First-principles data

[r2SCAN+rVV10] Mg_6 on bare Ge(100)-p(2×2) featuring buckled surface dimers, no passivation, without surface reaction (remark: this method missed its lab check; an atom lies within the surface; may include a change of the surface itself; a larger cell may hold a lower, longer shape; rests on an intact structure that is metastable against reacting with the surface; the flat form isn't level): energy change on going from the flat-lying to the heaped or upright form = 0.65 eV
[hybrid DFT (HSE06)] interstitial O near the interface of amorphous HfO2 on amorphous In2O3, 1.1 Å into the amorphous In2O3 from interface 2, bonded to 2 In + 1 O at charge +2, bonded to 1 Hf + 3 In at charge -2 (remark: one site in one model; one charge is only metastable; the glass itself may hold the carrier; includes a wider rearrangement of the stack; the defect moves or rebonds away from this site; not converged with the cell's size; its depth differs with its charge; this method missed its lab check): trap energy E_T − E_V for the +2/+1 transition, with respect to the a-In₂O₃ valence band = 2.40 eV, CTL (+2/+1) depth below the a-In₂O₃ CBM = -0.36 eV, trap energy E_T − E_V for the +2/+1 transition, with respect to the a-HfO₂ valence band = 2.42 eV, CTL (+2/+1) depth below the a-HfO₂ CBM = 3.13 eV
[r2SCAN-D4/SMD//B3LYP-D4] splitting of the silicon model compound SiF₃-SiH₂OH at the Si-Si bond by the F⁻ anion in water, associative attack at 1 molar etchant, with 3 more water molecules included explicitly (remark: this method missed its lab check): effective activation Gibbs energy at 25 °C (maximum rise above the lowest preceding minimum, reactants included) = 87.1 kJ mol⁻¹, log10 of the per-bond transition state theory rate in s⁻¹ at 25 °C in 1 M etchant = -2.5
[rev-vdW-DF2] atomic I adsorbed on Al/Cu-terminated θ-CuAl2(101) (remark: this method missed its lab check on binding energies): harmonic Gibbs free energy of adsorption at 10 Pa and 200 °C = -1.87 eV, harmonic Gibbs free energy of adsorption at 10 Pa and 300 °C = -1.67 eV, harmonic Gibbs free energy of adsorption at 10 Pa and 400 °C = -1.46 eV
[r2SCAN+rVV10] ZB GaN containing 16.7% calcium and 16.7% tin (cation basis), no applied stress, one SQS realization with cell contents Ga₃₂Ca₈Sn₈N₄₈ (remark: not checked against measurements): lattice constant a = 4.684 Å
[optB86b-vdW] bilayer with ZrS₂ below and PtSSe above, AbC AcB stacking, PtSSe layered S-Pt-Se from the bottom, site letters run upward, cations lowercase and anions uppercase, layers constrained to equal in-plane lattice constants (remark: not checked against measurements): VBM energy with the top-side vacuum level set to zero = -5.546 eV, conduction-band minimum (CBM) measured from the upper-surface vacuum level = -4.815 eV
[r2SCAN ΔSCF] Ti₃AlC(001)/a-HfO₂/Ti₃AlC(001) MIM structure, Al atom (bonded to 1 N at 2.07 Å and 5 Ti at 2.65 to 3.00 Å; bonded to the added N; in the electrode's outer plane) at interstitial N (0.3 Å outside the electrode's outer plane) in a stack (remark: atoms' shifts narrowly missed their lab check; one small model of the interface; the stack's own moments are left out): Al 2p BE (vs. E_F, calibrated to one measured line) = 72.25 eV
[DD-r2SCAN] zinc blende indium(III) phosphide, Pt-on-In substitution, most stable geometry for each charge state (remark: the spin is unsure): relaxation volume at charge -1, Fermi level at the top of the valence band = -14.0 Å^3, relaxation volume ΔV_rel of the -1 charge state, Fermi energy at the conduction band edge = -28.1 Å^3, lower bound over defect orientations of the formation energy change per unit tensile biaxial strain in the (001) plane, charge -1, Fermi level at VBM = 17 meV/%, largest (most positive) strain derivative of the formation energy among defect orientations, (001) biaxial tension, charge state -1, Fermi level at the valence band maximum = 77 meV/%, minimum ∂E_form/∂ε over orientations, uniaxial tension along [110] with lateral relaxation, charge state -1, Fermi level at E_v = -25 meV/%, max ∂E_form/∂ε for [110] uniaxial stress, tension positive, maximum taken over orientations, charge state q = -1, ε_F = VBM = 42 meV/%